First-principles data

According to DFT (r2SCAN), Ti6IrAl (Amm2, orthorhombic) has a worst-axis ρ0λ of 63.1 ×10⁻¹⁶ Ω m².
At the DFT (r2SCAN) level, BaAg2In3 (Cmcm, orthorhombic) shows a worst-axis ρ0λ of 72.8 ×10⁻¹⁶ Ω m².